formula, symmetry, system, theory, remark, result
defect chalcopyrite CdAl2Te4, I-4, -, "r²SCAN with independent particles and HSE06's gap, at long wavelengths", -, IPA birefringence Δn(0) in the static limit 0.010; static refractive index in the independent-particle approximation 2.71
Cu1 Mg2 O8 V2, "P2_1/c, no. 14", -, "r²SCAN, with HSE06's ε∞", -, total (electronic + ionic) dielectric constant 9.1
Ba1 Cd1 O2, "Pnma, no. 62", "element: O, hole: whole", "r²SCAN, with a whole hole", -, "O K-edge E_0 (first inflection, FCH) 530.1 eV; full-core-hole first-peak position in O 1s XAS 535.4 eV; O K-edge XANES first-peak cross section (full core hole) 0.811 Mb; position of the oxygen K-edge absorption maximum in the full core-hole (FCH) approximation 535.4 eV"
C1 Ge1 Nb3, "Cmcm, no. 63", -, r2SCAN, -, "ρ(300 K) for 8 nm × 8 nm wire (r2SCAN, SOC-corrected where applicable) 36.9 micro-ohm cm; electron transport relaxation time τ_tr at room temperature (Drude model, r2SCAN, incl. any SOC correction) 8.4 fs; phonon contribution to the resistivity at 77 K from Ziman's formula with the r2SCAN functional and any spin-orbit coupling (SOC) correction 5.46 micro-ohm cm; plasma energy ħω_p calculated with r2SCAN, including any SOC shift 3.52 eV; relative increase in electron-phonon resistivity with temperature at room temperature in r²SCAN (spin-orbit correction included, if any) 0.398 % per K; ratio of the largest to the smallest principal resistivity 2.58"
Ge1 Pd3, "I4/mcm, no. 140", -, r2SCAN, -, calculated band-gap energy 0.00 eV
ilmenite AgBiO3, -, -, r²SCANh, -, net spin moment 0.00 μB per atom
Bi1 Nb1 O4, "P-1, no. 2", -, Boltzmann equation in r²SCAN, -, "relative coherence contribution to the lattice thermal conductivity at room temperature (BTE, r2SCAN) 32.81 %; max-to-min anisotropy ratio of the phonon thermal conductivity at room temperature from r²SCAN BTE calculations 1.22; r2SCAN BTE phonon thermal conductivity κ_ph in the direction of poorest heat conduction at room temperature 1.69 W/mK; mean relative phonon linewidth at room temperature (BTE, r2SCAN) 4.24 %; average lattice thermal conductivity at room temperature (r2SCAN) 1.87 W/mK"
Cu1 Ga1 S1 Te1, "Cc, no. 9", -, r²SCANh, -, calculated band-gap energy 1.60 eV
MnPd6Zn5, Cmmm, -, r2SCAN, -, B_0 156 GPa
Li2FeScSi4O12, C2, -, r²SCAN+U, without LO-TO splitting, ω_max(Γ) 1090 1/cm
parawollastonite (CaSiO3), "P2_1/c, no. 14", -, r2SCAN, -, calculated band-gap energy 5.61 eV
Ba12Pd5Cu, C2/m, -, r²SCAN+rVV10, -, B_0 13 GPa
K1 Na2 Sb1, "Fm-3m, no. 225", -, r²SCAN+rVV10, -, enthalpy of formation -0.59 eV per atom
Nb4 O12 Sr3, "Im-3m, no. 229", "bands: r2scan, kelvin: 600", "r²SCAN+DMFT on the frontier bands at 600 K, paramagnetic", -, paramagnetic DMFT energy gap in a low-energy model of the frontier bands 0.0 eV; quasiparticle mass renormalisation factor from DMFT in the frontier-band subspace 1.2
O8 Sn1 Ti3, "P2, no. 3", -, Boltzmann equation in r²SCAN, -, "relative coherence contribution to the lattice thermal conductivity at room temperature (BTE, r2SCAN) 7.70 %; max-to-min anisotropy ratio of the phonon thermal conductivity at room temperature from r²SCAN BTE calculations 1.69; r2SCAN BTE phonon thermal conductivity κ_ph in the direction of poorest heat conduction at room temperature 5.64 W/mK; mode-averaged phonon linewidth normalized by frequency at room temperature with the r2SCAN meta-GGA 2.2 %; average lattice thermal conductivity at room temperature (r2SCAN) 7.77 W/mK"
Co1 O9 S3 Sr2, "P-1, no. 2", temperature: 300, "Boltzmann equation in PET-OMat, on a structure that the potential relaxed and DFT didn't", without scattering by spins, orientationally averaged κ_ph at room temperature from the BTE with MLIP force constants 0.91 W/mK; maximum directional lattice thermal conductivity κ_lat at room temperature (BTE with MLIP force constants) 1.11 W/mK; smallest principal value of the MLIP-based BTE lattice thermal conductivity tensor at room temperature 0.70 W/mK; MLIP-based Boltzmann-transport lattice thermal conductivity anisotropy (highest/lowest direction) at room temperature 1.59; average lattice thermal conductivity without isotope scattering at room temperature from the Boltzmann transport equation with a machine-learned interatomic potential 0.91 W/mK; lattice thermal conductivity along the a axis at room temperature from the Boltzmann transport equation with a machine learning interatomic potential 0.94 W/mK
Ga1 Li1 Se2, "Pna2_1, no. 33", -, r2SCAN, -, r2SCAN Boltzmann-transport lattice thermal conductivity κ_l along the best-conducting direction at room temperature 8.50 W/mK
HgCd2Te3, Cc, -, HSE06, -, calculated band-gap energy 1.01 eV
Ag1 Ba1 In1 Sn2(100) surface, "I4mm, no. 107", -, r2SCAN, -, electron work function 3.69 eV
Y2Co2Zn, Immm, -, r2SCAN, -, enthalpy of formation -0.18 eV per atom
Rh2TiGe, I4/mmm, -, r2SCAN, -, B_0 222 GPa
Ag2GaAlSe4, I-4, -, a thermal average over PBEsol's bands (fitted to HSE06's), -, n-type conductivity effective mass from HSE06 bands 0.157 m_e
LaY3S6, P21/m, temperature: 300, PBEsol, -, PBEsol phonon thermal conductivity in the c direction at room temperature from the Boltzmann transport equation 3.48 W/mK
Ga2 La1, "P6/mmm, no. 191", -, PBEsol, -, net spin moment 0.00 μB per atom